1. Nb<sub>0.75</sub>Ti<sub>0.25</sub>NiP (Pnma), substitutionally disordered alloy: r2SCAN E<sub>f</sub> -0.97 eV atom⁻¹